{"compound": "tetragonal Ca3AuSn2", "space_group": "P4/mmm", "method": "HSE06", "DOS near E_F (about ±0.2 eV) [states/eV per atom]": 0.388}
{"compound": "D022 VNi3", "system": "(001) in-plane biaxial strain of -1.5%", "method": "LDA", "DOS near E_F (about ±0.2 eV) [states/eV per atom]": 0.688, "mean Fermi velocity ⟨v_F⟩ [10⁵ m/s]": 2.755}
{"compound": "monoclinic Hf2SnS4TeSe", "space_group": "Cm", "system": "[100], [010] shear strain component = +2.25%", "method": "r2SCAN+D3(BJ)", "DOS near E_F (about ±0.2 eV) [states/eV per atom]": 0.225, "tangential stress [GPa]": 0.245}
{"compound": "tetragonal V3Cr5", "space_group": "P4/mmm", "method": "r²SCAN", "DOS near E_F (about ±0.2 eV) [states/eV per atom]": 0.604}
{"compound": "Hf3TiP4", "space_group": "P3m1", "method": "r2SCAN-L", "DOS near E_F (about ±0.2 eV) [states/eV per atom]": 0.312}
{"compound": "La2SbTe", "space_group": "P4/mmm", "method": "WC", "DOS near E_F (about ±0.2 eV) [states/eV per atom]": 0.435, "mean Fermi velocity ⟨v_F⟩ [10⁵ m/s]": 6.201}
{"compound": "tetragonal Co3TlAl2", "space_group": "P4/mmm", "method": "HSE06", "DOS near E_F (about ±0.2 eV) [states/eV per atom]": 0.241, "isotropic shear modulus μ (Hill approximation) [GPa]": 93.52, "E_VRH [GPa]": 236.7, "c11 [GPa]": 322.5, "c12 [GPa]": 91.07, "c13 [GPa]": 106.4}
{"compound": "rhombohedral ordered LuTe0.5S0.5", "space_group": "R-3m", "method": "PBEsol", "DOS near E_F (about ±0.2 eV) [states/eV per atom]": 0.349, "mean Fermi velocity ⟨v_F⟩ [10⁵ m/s]": 3.954, "isotropic shear modulus μ (Hill approximation) [GPa]": 38.07, "E_VRH [GPa]": 99.70, "c11 [GPa]": 133.3, "c12 [GPa]": 59.41}
{"compound": "tetragonal CaHfPt2Al", "space_group": "I-4m2", "method": "r2SCAN+SOC", "DOS near E_F (about ±0.2 eV) [states/eV per atom]": 0.606}
{"compound": "orthorhombic Zr2CdN", "space_group": "Cmcm", "method": "PBEsol", "DOS near E_F (about ±0.2 eV) [states/eV per atom]": 0.535}
{"compound": "V3Mo3Ge2Si", "space_group": "P-62m", "method": "LDA", "DOS near E_F (about ±0.2 eV) [states/eV per atom]": 0.550}
{"compound": "trigonal ScLaPt2Al2", "space_group": "P-3m1", "method": "HSE06", "DOS near E_F (about ±0.2 eV) [states/eV per atom]": 0.494}
{"compound": "orthorhombic Sr2CuO3 (distrontium cuprate)", "space_group": "Immm", "system": "+2% strain along the [001] axis, no transverse cell relaxation", "method": "PBEsol", "DOS near E_F (about ±0.2 eV) [states/eV per atom]": 0.121, "strain energy E_s [meV per atom]": 3.756, "tension-positive uniaxial stress [GPa]": 4.065}
{"compound": "hexagonal TaZrCGe", "space_group": "P-6m2", "method": "optB88-vdW", "DOS near E_F (about ±0.2 eV) [states/eV per atom]": 0.557}
{"compound": "orthorhombic Y4NS3", "space_group": "Cmmm", "method": "LDA", "DOS near E_F (about ±0.2 eV) [states/eV per atom]": 0.315}
{"compound": "orthorhombic TiCuGaAl", "space_group": "Pmmm", "system": "lattice fixed to that of HfCuGaAl", "method": "PBEsol", "DOS near E_F (about ±0.2 eV) [states/eV per atom]": 0.479, "mean Fermi velocity ⟨v_F⟩ [10⁵ m/s]": 4.430}